Calculated properties

Task: estimate the DFT-PBE result for the (110) surface plane of YPbPSe [P4/mmm] (11.8 Å thick layer).
Answer: mean nearest-neighbor separation 2.843 Å, slab thickness between the outermost nuclei 9.291 Å and shortest interatomic distance d_min 2.693 Å